Simulation summary

With ωB97X-D3(BJ), we obtain for gaseous SMe⁺ (triplet, cation of: methanethiyl radical) a carbon–hydrogen bond length of 1.100 Å and a carbon–sulfur distance of 1.729 Å. Calculations on gaseous (CF3)2C=CH2⁺ (doublet, cation of: hexafluoroisobutene) with ωB97X-D3(BJ) yield a carbon–hydrogen bond length of 1.090 Å, a shortest distance between two bonded carbon atoms of 1.397 Å, a max. bond length d(C-C) of 1.544 Å, a smallest carbon-fluorine bond distance of 1.311 Å and a longest C–F bond length of 1.333 Å. Calculations on gaseous CH3OO⁻ (singlet, anion of: methylperoxyl radical) with ωB97X-D3(BJ) yield a carbon–hydrogen bond length of 1.106 Å, a carbon–oxygen bond length of 1.380 Å and an O-O internuclear distance of 1.458 Å. Calculations on a •C≡Si3 center with H added close to the SiO2/4H-SiC{0001} interface of model 2 (0.9 Å deep in 4H-SiC, interface 2, C-face (000-1) 4H-SiC/SiO2) with r²SCAN (remark: one site in one model; this method missed its lab check) yield a r(C-H) at charge 0 of 1.094 Å, a harmonic-approximation C-H stretch wavenumber ν̃ at q = 0 of 3065 cm-1, an anharmonic C–H stretch-mode frequency at charge state 0 of 2949 cm-1, a harmonic vibrational frequency of the C-D stretch, charge 0 of 2250 cm-1 and an anharmonic C-deuterium stretching vibrational frequency in the 0 charge state of 2188 cm-1.